Simulation summary

formula & symmetry & theory & mean distance from N to its 4 nearest neighbours [Å] \\
\hline
InGa$_{2}$AsNSb & P1 & DFT (r2SCAN) & 2.091 \\
Ga$_{4}$AlP$_{2}$N$_{2}$Sb & Imm2 & DFT (r2SCAN) & 2.019 \\